Calculated properties

Q: What does r2SCAN meta-GGA give for monoclinic Al4(PO4)3(OH)3 in C2/c?
A: The energy separation ΔE to the next valence band is 0.00 eV.